DFT results

compound & system & theory & remark & E_form,min + E_mig (long-range), charge +1 [eV] \\
\hline
H_i in a-In-Al-Zn-O (In:Al:Zn = 3:1:2) & 154-atom sample no. 6, Fermi level at the conduction band minimum, against ½H2 & DD-PBE0 & a learned potential made the glass; the activation energy is too high, to judge by measurements on In-Ga-Zn oxides & 0.53 \\
H_i in a-In-Ga-Zn-O (In:Ga:Zn = 3:1:2) & 168-atom sample no. 3, Fermi level at the conduction band minimum, against ½H2 & DD-PBE0 & a learned potential made the glass; the activation energy is too high, to judge by measurements; corrected for the glass's own relaxation & 0.41 \\
interstitial H in amorphous In-Ga-Zn oxide (In:Ga:Zn = 2:1:1) & 171-atom sample no. 7, Fermi level at the conduction band minimum, against ½H2 & HISS & a learned potential made the glass; the activation energy is too high, to judge by measurements & 0.33 \\
H interstitial defect in a-In-Ga-Sn-Zn-O (In:Ga:Sn:Zn = 2:1:1:2 at.) & 145-atom sample no. 6, Fermi level at the conduction band minimum, against ½H2 & HSE06 (relaxed in HSE06) & a learned potential made the glass; the activation energy is too high, to judge by measurements on In-Ga-Zn oxides & 0.18 \\
interstitial H in amorphous In-Ga-Zn oxide (In:Ga:Zn = 2:1:2) & 161-atom sample no. 5, Fermi level at the conduction band minimum, against ½H2 & DFT-r2SCAN & a learned potential made the glass; the activation energy is too high, to judge by measurements & -0.16 \\